interstitial hydrogen in amorphous gallium zinc oxide (Ga:Zn = 1:1) (162-atom model no. 4, E_F = E_CBM, chemical potential from ½H₂) was studied in HSE06 (relaxed in HSE06) (remark: a learned potential made the glass; the activation energy is too high, to judge by measurements; the highest saddle's energy is only estimated), where its E_f + E_m (lowest formation energy, long-range migration barrier), q = +1 equals 0.87 eV.

Within r2SCAN+rVV10, La-doped rocksalt Zn₀.₆₇Mg₀.₃₃O with La on 8.33% of cation sites and charge-compensating cation vacancies on 4.17% (zero stress, one Zn₂₆Mg₁₆La₄O₄₈ special quasirandom structure (SQS)) is found to have an effective CN of Zn of 5.3, a mean interatomic distance from Zn to its bonded neighbors of 2.107 Å, an effective CN of Mg of 5.7, a mean interatomic distance from Mg to its bonded neighbors of 2.108 Å, an effective CN of La of 5.3 and a mean interatomic distance from La to its bonded neighbors of 2.339 Å.

Bi on Al's site in alpha-Al2O3 (R-3c) (net spin 0 μB at charge 0 and 1 μB at charge -1) was studied in HISS (remark: such values missed their lab check), where its emission linewidth at 0 K for hole capture by the -1 charge state equals 0.63 eV.

Within r2SCAN on HSE06 geometries, the complex formed by Ca at the Ga position and Sn at the Ga position in wurtzite gallium(III) nitride (charge +1, spin 1/2, about C1 symmetry, nucleus: N with 4 Ga at 1.92 to 1.96 Å, 2.87 Å from the atom with the most spin) is found to have a ¹⁴N quadrupole coupling constant e²qQ/h of 0.28 MHz and a N↑ − N↓ in the atom's Voronoi cell of 0.068 electrons.

Ru migration by the interstitial mechanism in TaN (P-62m) was studied in optB86b-vdW on r2SCAN geometries (remark: not checked against measurements; may not be converged with the cell's size), where its solution energy at the highest saddle point, relative to bulk Ru equals 9.85 eV.

(Al_Mg)_2(N_O)_2 in rock-salt MgO, 16-f.u. cell (lowest arrangement found, stress-free, space group Fmmm, pseudocubic axes a ≤ b ≤ c, single domain at 0 K and fixed strain) was studied in LDA (remark: not checked against measurements; r2SCAN+rVV10 misses the rise in permittivity seen in real (Be,Mg)O films), where its dielectric constant along c between fields of ±1 MV/cm equals 11.9, its induced polarization along c at 1 MV/cm equals 0.96 μC/cm2 and its stored energy density U under an electric field of 1 MV/cm along c equals 0.48 J/cm³.

Within HSE06-D3(BJ)//r2SCAN+rVV10 with a ωB97M-V cluster correction, the etch step Br2(g) → Br (on a further Br) + Br (on the site's neighbour Br and a further Br), with none of the surface's bonds parted (the first reaction of Br2 near the Ge-Ge back bond of (*Ge)3GeBr) on Ge(111):Br (1 Br per top Ge) (cell area 1.25 nm²) (remark: not checked against measurements) is found to have a reactant adsorption energy (negative if bound) of -0.20 eV and a product energy relative to the separated reactants of 2.49 eV.

the F_O defect in a-Ga-Zn-O (Ga/Zn = 5/1) (O site, d(Ga–O) = 1.84, 1.88, 1.90 Å in the defect-free cell) was studied in HSE06 (remark: a learned potential made the glass; not checked against measurements; one site in one model), where its reaction energy ΔE for V_O (charge 0) + ½F₂ → filled site (charge +1) with E_F at the conduction band minimum (negative if favourable) equals -3.92 eV and its reaction energy ΔE for V_O (charge +2) + ½F₂ → filled site (charge +1) with E_F at the conduction band minimum (negative if favourable) equals -5.39 eV.

Within HSE06, Mn at the Si position in zinc blende silicon carbide (3C polytype, charge -2, spin 5/2, about Td symmetry, nucleus: Mn with 4 C at 2.06 Å, part of the defect and with the most spin) is found to have a N↑ − N↓ in the atom's Voronoi cell of 4.296 electrons, a l = 0 projected spin population in the atom's PAW sphere of 0.031 electrons, a p-orbital spin population in the atom's PAW sphere of 0.103 electrons and an atomic d spin population ρ_d (PAW sphere) of 3.957 electrons.

Within r2SCAN on r2SCAN+rVV10 geometries, a C atom (in CH3; bonded to 3 H, and to Si of the surface) of reacted GaMe3 (split into C2H6Ga (on Si) and CH3 (on Si)) on clean Si(111)(2×2), adatom–rest-atom model (coverage = 0.65/nm2) (remark: the real surface's full reconstruction is left out; other products may be lower) is found to have a ground-state Bader charge of C of -0.71 e, a C Bader charge (core-hole state, incl. hole charge) of -1.40 e and a Bader electron gain ΔN of the adsorbate in response to core ionization (overestimates the transferred charge) of 0.30.

O in-diffusion at Ni/Si-terminated NiSi(010) (in the b < a < c setting, O surface density 1.7 atoms/nm², from the most stable site in the top 2.15 Å to the most stable site 2.15 to 4.3 Å below the surface) was studied in rev-vdW-DF2 (remark: not checked against measurements; the saddle leads to a state with a displaced host atom), where its overall activation energy (no ZPE) equals 0.67 eV.

Within LDA, a bilayer of GaSe-type Ga2SeTe (Te-Ga-Ga-Se from the bottom) on ZrSe2 midway between AbC AbbA and AbC BccB stacking (site letters run upward, cations lowercase and anions uppercase, layers constrained to equal in-plane lattice constants) (remark: not checked against measurements; rough, as the gap is nearly or fully closed) is found to have an energy relative to AbC AbbA stacking of 30.72 meV per unit cell, a perpendicular distance between facing atomic planes of neighbouring layers of 3.195 Å and a potential step (top vacuum minus bottom vacuum) of 163.0 mV.

Within r2SCAN+rVV10, barium-doped HfO₂ in the polar Pca2_1 phase, Ba on 6.25% of cation sites with compensating V_O on 3.12% of O sites ((111) film, 0% biaxial strain, one Hf₃₀Ba₂O₆₂ SQS) is found to have an average Bader charge of Ba of 1.53 e, an average Bader charge of Hf of 2.72 e and an average Bader charge of O of -1.36 e.

Within r²SCAN, Ti_Hf at the (110) twin boundary in monoclinic HfO₂ (solute on the Hf sublattice 3.6 Å from the boundary plane, charge state 0, coverage one atom per 1.15 nm²) (remark: not checked against measurements) is found to have a ΔE_seg from a substitutional site in bulk HfO₂ (negative = attractive) of -0.05 eV.

An O atom (bonded to 3 Ga; 2.80 Å from the defect) at interstitial H (charge -1; as H on metal; nearest metals Ga at 1.5 Å, Ga at 2.7 Å, Ga at 2.9 Å, In at 3.2 Å and Ga at 3.3 Å) in amorphous In-Ga oxide (In:Ga = 1:5) was studied in LAK on r2SCAN geometries (remark: such values missed their lab check; a learned potential made the glass; usually not the lowest form at this charge; includes a lasting rearrangement of the glass), where its nuclear quadrupole coupling constant C_Q of ¹⁷O equals 5.67 MHz.

aqueous HF-assisted peracetic acid oxidation of the Si-Si bond of SiH(SiH₃)(OH)-SiH₃, a cluster model for silicon (microsolvated by 3 additional waters, 1 M etchant with its components preassociated, oxidation via a stepwise route) was studied in ωB97M-V/SMD//B3LYP-D4 (remark: this method missed its lab check), where its gas-phase electronic contribution to the activation free energy at 25 °C equals 14.8 kJ mol⁻¹, its contribution of implicit solvation to the free energy of activation at 25 °C equals 7.2 kJ mol⁻¹, its ZPE correction to the activation free energy at 25 °C equals 2.2 kJ mol⁻¹, its thermal enthalpy term in the activation free energy at 25 °C equals -3.2 kJ mol⁻¹ and its −TΔS‡ at 25 °C equals 60.9 kJ mol⁻¹.

SiF₄ adsorbed on bare wurtzite-phase ZnO(101̄0) (not dissociated, surface concentration 0.75E14 cm-2) was studied in HSE06-D3//r2SCAN+rVV10 (remark: not checked against measurements), where its adsorption energy, negative when adsorption is favourable equals -1.91 eV.

an As dangling bond (backed by three Ga) near the interface of HfO₂ on GaAs(110) (1.2 Å into the GaAs from interface 2, the lower (110) face of GaAs against HfO2, total charge 0, reaction: As• + H2 → As-H + H) was studied in HISS (remark: one path at one site in one model; the dangling bond's spin starts on another atom; not checked against measurements), where its asymptotic reaction energy (separated reactants to separated products) equals 1.45 eV.

Within PBEsol ΔSCF on r2SCAN geometries, the complex formed by Mg at the Ti position and H at an interstitial site in rutile titania (P4₂/mnm) (charge -1, atom: Mg with 6 O at 2.02 to 2.07 Å, part of the defect) (remark: such values missed their lab check, which had only other elements; the frozen core may make Mg's shifts 10 to 20% too large) is found to have a Mg 2p core-level binding energy shift relative to substitutional Mg on the Ti site in charge state -2 of 0.02 eV.

SiMe2(NMe2)2 adsorbed on bare TiN(111), ending in Ti (not dissociated, surface concentration 1.08E14 cm-2) was studied in vdW-DF2 (remark: at best metastable, as a reacted form is lower in r2SCAN+rVV10), where its shortest bond from adsorbate N to surface Ti equals 2.56 Å.

An ordered monolayer of the thiol C12H26S (R-SH → RS* + H*, R = dodecyl, H* on a surface anion) on adsorbate-free MgO(100) was studied in BEEF-vdW on rev-vdW-DF2 geometries (remark: not checked against measurements; a small difference, which magnifies errors; at one density or more, protons moved, so the layer isn't quite the equation's product), where its ΔE_rxn per additional molecule for a coverage change from 3.25 to 3.79 nm⁻² (exothermic if negative) equals -1.4 eV and its ΔE_rxn per additional molecule for a coverage change from 3.79 to 4.55 nm⁻² (exothermic if negative) equals -0.6 eV.

an O vacancy with added F near the interface of SiO2 on Si(001) (model 3) (0.4 Å into the amorphous SiO2 from interface 1) was studied in HSE06 (remark: one site in one model; the passivant doesn't stay bonded at the defect; its rebonding leaves an atom further out short of a bond; its depth differs with its charge; not checked against measurements), where its binding energy with respect to atomic F (positive = exothermic binding), q = 0 → 0 equals 4.44 eV, its BE relative to gas-phase atomic F (E_F = (E_C + E_V)/2 of Si, positive = favorable binding) equals 4.44 eV and its F detachment energy to a free atom (electron chemical potential at the Si conduction band bottom, positive if bound) equals 4.47 eV.

gaseous GeCl3(acac) (name: (acetylacetonato)trichlorogermane) was studied in binary-encounter-Bethe (BEB) theory on G0W0 levels//ωB97X-D3(BJ) (remark: not checked against measurements), where its k_ion (Maxwellian electrons, k_BT = 2 eV) equals 5.5e-16 m³/s, its k_ion (Maxwellian electrons, k_BT = 3 eV) equals 5e-15 m³/s, its k_ion (Maxwellian electrons, k_BT = 5 eV) equals 3.5e-14 m³/s and its k_ion (Maxwellian electrons, k_BT = 10 eV) equals 1.9e-13 m³/s.

Si-N bond scission by aqueous HF in Si(OH)₃-NH₂ (a model cluster for Si3N4) (2 additional explicit water molecules, 1 M etchant, associative mechanism) was studied in B3LYP-D4/C-PCM (remark: this method missed its lab check; ωB97M-V's Si-N barriers are far below those from measured etch rates), where its Gibbs free energy rise ΔG (25 °C, between the two barrier-defining points of ωB97M-V) equals 19.9 kJ mol⁻¹.